monoclinic sodium thallium ruthenium chloride (Na2TlRuCl8) [No. 10] by r2SCAN+rVV10 -> electron density-of-states effective mass 14 m_0, effective density of states for electrons at room temperature 1.3e+21 per cm³, energy separation to the next conduction band of the same spin 0.23 eV, effective hole mass 15 m_0, m_h* (DOS) 8.6 m_0, effective density of states for holes at room temperature 6.3e+20 per cm³
Tl6Br5F [C2/m] by r2SCAN+rVV10 -> electron density-of-states effective mass 0.31 m_0, effective density of states for electrons at room temperature 4.3e+18 per cm³, energy distance from the lowest conduction band to the next 0.76 eV, effective hole mass 0.47 m_0, m_h* (DOS) 0.66 m_0, effective density of states for holes at room temperature 1.4e+19 per cm³
tetragonal Sr3Cu2Sc2O5S2 [No. 139] by r²SCAN -> electron density-of-states effective mass 0.42 m_0, effective density of states for electrons at room temperature 6.9e+18 per cm³, energy distance from the lowest conduction band to the next 0.31 eV, effective hole mass 1.5 m_0, m_h* (DOS) 4.1 m_0, effective density of states for holes at room temperature 2.1e+20 per cm³
C10H8Br2N2Zn [P-1] by r2SCAN+rVV10 -> electron density-of-states effective mass 5.2 m_0, effective density of states for electrons at room temperature 2.9e+20 per cm³, energy distance from the lowest conduction band to the next 0.03 eV, effective hole mass 4.9 m_0, m_h* (DOS) 9.6 m_0, effective density of states for holes at room temperature 7.5e+20 per cm³
CsFe(CN)3 [Fm-3m] by r²SCAN -> electron density-of-states effective mass 8.9 m_0, effective density of states for electrons at room temperature 6.7e+20 per cm³, energy distance from the lowest conduction band to the next 0.00 eV, effective hole mass 1.9 m_0, m_h* (DOS) 5.7 m_0, effective density of states for holes at room temperature 3.4e+20 per cm³
monoclinic LaMgB5O10 [No. 14] by r²SCAN -> electron density-of-states effective mass 31 m_0, effective density of states for electrons at room temperature 4.2e+21 per cm³, energy distance from the lowest conduction band to the next 0.00 eV, effective hole mass 16 m_0, m_h* (DOS) 13 m_0, effective density of states for holes at room temperature 1.2e+21 per cm³
orthorhombic calcium silver protactinium sulfide (CaAgPaS4) [No. 74] by r2SCAN+rVV10 -> electron density-of-states effective mass 6.5 m_0, effective density of states for electrons at room temperature 4.1e+20 per cm³, energy distance from the lowest conduction band to the next 0.05 eV, effective hole mass 3.0 m_0, m_h* (DOS) 4.8 m_0, effective density of states for holes at room temperature 2.6e+20 per cm³
cubic radium tantalum molybdenum oxide (Ra2TaMoO6) [No. 225] by r2SCAN+U -> electron density-of-states effective mass 1.6 m_0, effective density of states for electrons at room temperature 5e+19 per cm³, energy separation to the next conduction band of the same spin 0.70 eV, effective hole mass 1.8 m_0, m_h* (DOS) 3.2 m_0, effective density of states for holes at room temperature 1.5e+20 per cm³